Calculated properties

- tetragonal Hf₀.₅Zr₀.₅O₂ (P42/nmc) whose cation sites are 6.25% Y and 3.12% Ge and whose O sites are 1.56% vacant for charge compensation, stress-free, one quasi-random Zr15Hf14Y2GeO63 cell: DFT-PBEsol (remark: not checked against measurements) ε_∞ (mean) 5.28
- La,F-codoped monoclinic HfO₂ (P21/c) with La on 6.25% of cation sites and F on 3.12% of anion sites, stress-free, one quasi-random Hf30La2O62F2 cell: DFT-HSE06 (remark: not checked against measurements) ε_∞ (mean) 4.19
- monoclinic (P21/c) Hf0.5Zr0.5O2 with Al on 6.25% of the cation sites and W on 3.12% of the cation sites, stress-free, one quasi-random Zr15Hf14Al2WO64 cell: DFT-r2SCAN (remark: not checked against measurements) ε_∞ (mean) 4.69
- Hf₀.₅Zr₀.₅O₂ with the monoclinic P21/c structure, Ca acceptors on 6.25% of the cation sublattice, O-site vacancies (3.12%) providing charge compensation, stress-free, one quasi-random Hf15Zr15Ca2O62 cell: r2SCAN+rVV10 (remark: not checked against measurements) ε_∞ (mean) 4.60
- polar orthorhombic (Pca21) ZrO2 with N on 3.12% of the anion sites and H on 3.12% of the anion sites, stress-free, Zr32O60N2H2 cell: DFT-HSE06 (remark: not checked against measurements) ε_∞ (mean) 4.81
- Pca2₁ HfO₂ with Lu on 6.25% and Ta on 6.25% of the cation sites, stress-free, one quasi-random Hf28Lu2Ta2O64 cell: DFT (LDA) (remark: not checked against measurements) ε_∞ (mean) 5.20
- Pca2₁ HfO₂ with Sc on 3.12% and Ta on 3.12% of the cation sites, stress-free, one quasi-random Hf30ScTaO64 cell: DFT-r2SCAN (remark: not checked against measurements) ε_∞ (mean) 4.74
- m-ZrO₂ (space group P21/c) with substitutional La at 6.25% and Ti at 3.12% of cation sites plus charge-compensating vacancies at 1.56% of O sites, stress-free, one quasi-random Zr29La2TiO63 cell: DFT-HSE06 (remark: not checked against measurements) ε_∞ (mean) 4.48
- tetragonal HfO₂ (P42/nmc) whose cation sites are 6.25% Al and 3.12% Si and whose O sites are 1.56% vacant for charge compensation, stress-free, one quasi-random Hf29Al2SiO63 cell: r2SCAN+rVV10 (remark: not checked against measurements; the tetragonal cell is distorted, and is tetragonal only on average) ε_∞ (mean) 4.56
- aluminum-doped tetragonal HfO₂ (space group P42/nmc) with Al on 6.25% of its cation sites and compensating vacancies on 1.56% of its O sites, clamped to the polar phase's (111) plane at +1% biaxial strain, in its own lowest orientation, one quasi-random Hf30Al2O63 cell: DFT-r2SCAN (remark: not checked against measurements; the tetragonal cell is distorted, and is tetragonal only on average) ε_∞ (mean) 4.59
- tetragonal (P42/nmc) Hf0.5Zr0.5O2 with Ba on 6.25% of the cation sites and compensating vacancies on 3.12% of the O sites, clamped to the polar phase's (111) plane at -2% biaxial strain, in its own lowest orientation, one quasi-random Hf15Zr15Ba2O62 cell: DFT-PBEsol (remark: not checked against measurements; the tetragonal cell is distorted, and is tetragonal only on average) ε_∞ (mean) 5.23
- Sn-doped t-ZrO₂ (P42/nmc, 3.12% Sn on cation sites), stress-free, one quasi-random Zr31SnO64 cell: DFT (LDA) (remark: not checked against measurements) ε_∞ (mean) 5.58
- calcium-doped tetragonal Hf₀.₅Zr₀.₅O₂ (space group P42/nmc) with Ca on 3.12% of its cation sites and compensating vacancies on 1.56% of its O sites, clamped to the polar phase's (111) plane at -1% biaxial strain, in its own lowest orientation, one quasi-random Zr16Hf15CaO63 cell: DFT-PBEsol (remark: not checked against measurements; the tetragonal cell is distorted, and is tetragonal only on average) ε_∞ (mean) 5.29
- t-Hf₀.₅Zr₀.₅O₂ (space group P42/nmc) with 6.25% Y on cation sites, 1.56% compensating V_O and 3.12% uncompensated V_O, each per O site, stress-free, one quasi-random Hf15Zr15Y2O61 cell: DFT-HSE06 (remark: not checked against measurements) ε_∞ (mean) 4.84
- Sc,F-codoped monoclinic ZrO₂ (P21/c) with Sc on 6.25% of cation sites and F on 3.12% of anion sites, stress-free, one quasi-random Zr30Sc2O62F2 cell: DFT-HSE06 (remark: not checked against measurements) ε_∞ (mean) 4.43
- polar orthorhombic (Pca21) ZrO2 with N on 1.56% of the anion sites and F on 1.56% of the anion sites, stress-free, Zr32O62NF cell: r2SCAN+rVV10 (remark: not checked against measurements) ε_∞ (mean) 5.08
- tetragonal ZrO₂ (P42/nmc) whose cation sites are 3.12% La and 3.12% Ga and whose O sites are 1.56% vacant for charge compensation, stress-free, one quasi-random Zr30LaGaO63 cell: DFT-PBEsol (remark: not checked against measurements) ε_∞ (mean) 5.51
- tetragonal (P42/nmc) Hf0.5Zr0.5O2 with uncompensated vacancies on 1.56% of the O sites, clamped to the polar phase's (111) plane at +2% biaxial strain, in its own lowest orientation, one quasi-random Hf16Zr16O63 cell: DFT-r2SCAN (remark: not checked against measurements; the tetragonal cell is distorted, and is tetragonal only on average) ε_∞ (mean) 5.00
- polar orthorhombic (Pca21) HfO2 with Sc on 3.12% of the cation sites and F on 1.56% of the anion sites, stress-free, one quasi-random Hf31ScO63F cell: DFT-r2SCAN (remark: not checked against measurements) ε_∞ (mean) 4.67
- tetragonal (P42/nmc) HfO2 with N on 3.12% of the anion sites and F on 3.12% of the anion sites, stress-free, Hf32O60N2F2 cell: DFT-HSE06 (remark: not checked against measurements; the tetragonal cell is distorted, and is tetragonal only on average) ε_∞ (mean) 4.44
- polar orthorhombic (Pca2_1) ZrO₂, La on 3.12% of cation sites, Y on 3.12% of cation sites, compensating O vacancies on 1.56% of O sites, stress-free, one quasi-random Zr30LaYO63 cell: DFT-PBEsol (remark: not checked against measurements) ε_∞ (mean) 5.45
- tetragonal (P42/nmc) Hf0.5Zr0.5O2 with Y on 6.25% of the cation sites and compensating vacancies on 1.56% of the O sites, clamped to the polar phase's (111) plane at +1% biaxial strain, in its own lowest orientation, one quasi-random Hf15Zr15Y2O63 cell: DFT (LDA) (remark: not checked against measurements; the tetragonal cell is distorted, and is tetragonal only on average) ε_∞ (mean) 5.29
- m-ZrO₂ (space group P21/c) with substitutional Gd at 12.5% and Ti at 6.25% of cation sites plus charge-compensating vacancies at 3.12% of O sites, stress-free, one quasi-random Zr26Gd4Ti2O62 cell: r2SCAN+rVV10 (remark: not checked against measurements) ε_∞ (mean) 4.83
- ZrO₂ with the monoclinic P21/c structure, Lu acceptors on 18.8% of the cation sublattice, O-site vacancies (4.69%) providing charge compensation, stress-free, one quasi-random Zr26Lu6O61 cell: DFT-PBEsol (remark: not checked against measurements; the monoclinic phase is strongly distorted) ε_∞ (mean) 5.04